Simulation summary

[r²SCAN] monoclinic O2Si [C2/m]: mean electron mass = 0.69 electron masses [expt.: O2Si (amorphous): electron mass = 0.5 m_e (film, tunnelling effective mass, thermally grown thin oxide, Fowler-Nordheim tunnelling)]
[r²SCAN] tetragonal BiIn9Mg2 [P4/mmm]: interband ε2 (0.5 eV) = 228, interband ε2 (0.75 eV) = 113, interband ε2 (1 eV) = 85, interband ε2 (1.25 eV) = 60, interband ε2 (1.5 eV) = 38, interband ε2 (2 eV) = 18
[r²SCAN] monoclinic AuPtSr3 [P21/c]: volume = 33 Å³ per atom
[r²SCAN+U+rVV10] monoclinic Br8KMnSr2 [P2/m]: distance to the next valence band of its spin = 0.00 eV